Computed values

r²SCAN run on missing O atom near the interface of amorphous Al2O3 with amorphous In3GaZn2O8, 6.6 Å into the amorphous In3GaZn2O8 from interface 2, total charge 0, reaction: the O vacancy + H2 → 2 H on its cations (remark: one path at one site in one model; the H2 is bound to the site; an end point may not be fully relaxed; more than one step, with one saddle converged; not checked against measurements) finished: TS energy referenced to the separated reactants, neutral site and gas-phase H2 = 1.67 eV
r²SCAN run on Si3≡Si• dangling bond near the Al2O3/Si(001) interface, 0.5 Å into the Si from interface 2, the lower (001) face of Si against Al2O3, total charge +1, reaction: Si-H + H in a bond of the channel → bare Si + H2 (remark: one path at one site in one model; the same calculation in HSE06 missed its lab check) finished: E_a (forward) = 0.83 eV, reverse barrier = 0.52 eV, reaction energy (negative = exothermic) = 0.31 eV
RPBE//rev-vdW-DF2 run on Ru(PF3)5* on O-precovered Ru(0001), 7.5 O nm⁻², in-plane cell area 1.59 nm² (remark: the same calculation in rev-vdW-DF2 missed its lab check on clean surfaces) finished: adsorbate binding energy (negative = attractive) = 0.46 eV, coverage-induced change in adsorption energy from the clean surface (positive if weaker) = 0.04 eV
transition-state theory on optB88-vdW//r2SCAN+rVV10 run on bare NiAl(110) surface, MoCl5 adsorbed on a full inhibitor layer of aniline (bound by aniline → C6H6N* + ½ H2; 4.3 per nm²), less one molecule per cell,, 0.92 nm² surface unit cell, gas-phase pressure of 10 Pa (remark: not checked against measurements; the inhibitors move aside, over an unknown barrier; with estimated vibrations) finished: common logarithm of the fraction of sites occupied by the intact molecule at equilibrium at 400 °C, disregarding reactions = 0.0
GGA-PBEsol run on anatase-phase TiO2 with 2 B substituted for Ti and 1 O atom removed in a cell of 12 formula units, lowest-energy arrangement identified, zero stress, space group P1, ideal anatase setting with a ≤ b, monodomain, clamped (constant-strain) response at 0 K (remark: the same calculation in r2SCAN+rVV10 missed its lab check; the cell is polar, so this may be a frozen ferroelectric's response) finished: avg. static dielectric constant κ = 31.7, zero-frequency relative permittivity along a = 36.4, ε_b(0) = 37.1, static dielectric constant along c = 21.7
harmonic transition-state theory on RPBE//rev-vdW-DF2 run on reaction MoH2Cp2* + O* → MoH2(Cp)* + cyclo[CH(O)CHCHCHCH]* on Mo(321) (remark: only an estimate, as no saddle converged) finished: log10 of the forward rate coefficient in s⁻¹ per surface site at 200 °C, for unit coverages of the reactants = -14.3, log10 of the forward rate coefficient in s⁻¹ per surface site at 300 °C, for unit coverages of the reactants = -9.5, log10 of the forward rate coefficient in s⁻¹ per surface site at 400 °C, for unit coverages of the reactants = -6.2, log10 of the backward rate constant in site⁻¹ s⁻¹ at 300 °C and unit coverages = -3.4
r2SCAN+rVV10 run on one O2 molecule on free-standing pristine graphene (remark: r2SCAN+rVV10 missed its lab check on the few such cases measured; bonds of the sheet break open; one such state, which may not be the lowest) finished: energy relative to the free gas (dissociated and chemisorbed) = 0.49 eV
ωB97M-V/SMD//B3LYP-D4 run on Si-O bond cleavage in SiF3-OB(OH)2 (a borosilicate glass cluster model) by HF with H3O⁺ in aqueous solution, reactants plus 3 explicit H2O, preformed etchant complex conc. 1 M, associative mechanism (remark: this method missed its lab check) finished: free energy of activation ΔG_act (25 °C, max. rise from reactants or any prior minimum) = 45.2 kJ mol⁻¹, log10 of the Eyring rate constant per bond (s⁻¹) at 25 °C and 1 M preassociated etchant = 4.9
ωB97M-V//ωB97X-D3(BJ) run on gaseous Ni(CO)3(PMe3), name: tricarbonyl(trimethylphosphine)nickel finished: energy of the relaxed cation relative to the cation at the neutral geometry = -0.52 eV
transition-state theory on optB88-vdW//r2SCAN+rVV10 run on bare W(110), reaction C6H13S* → C6H13* + S* at a full inhibitor layer of hexanethiol (bound by HexSH → C6H13S* + ½ H2; 6.1 per nm²), 1.48 nm² cell (remark: r2SCAN+rVV10 missed its lab check on layers' densities and losses; the loss may only thin the layer; the product can fall back, so it assumes a further step that takes 1 s; the products may lie far above their lowest places; the reference surface relaxed to a lower form) finished: log10 of the net rate per site in s⁻¹ at 150 °C, ignoring competing reactions = 0.9, log10 of the net rate per site in s⁻¹ at 250 °C, ignoring competing reactions = 0.7, log10 of the net rate per site in s⁻¹ at 350 °C, ignoring competing reactions = 0.6, log10 of the net rate per site in s⁻¹ at 450 °C, ignoring competing reactions = 0.5
scalar-relativistic r2SCAN run on isolated neutral Cu–Re atom pair, lowest state found, head-on (180° c.m. scattering), c.m. energies (remark: not checked against measurements; lacks spin-orbit coupling, which matters here) finished: minimum approach distance at an energy of 1 eV = 1.842 angstrom, minimum approach distance at an energy of 3 eV = 1.741 angstrom, minimum approach distance at an energy of 10 eV = 1.555 angstrom, minimum approach distance at an energy of 30 eV = 1.332 angstrom, minimum approach distance at an energy of 100 eV = 1.081 angstrom
GGA-PBEsol run on wurtzite Al0.75Sc0.25N with Hf on 8.33% of the cation sites and C on 8.33% of the anion sites, 0 GPa, Al32Sc12Hf4C4N44 quasirandom supercell, single configuration, one polar domain (remark: not checked against measurements) finished: C11 = 293 GPa, C12 = 155 GPa, C13 = 130 GPa, C33 = 202 GPa, C44 = 102 GPa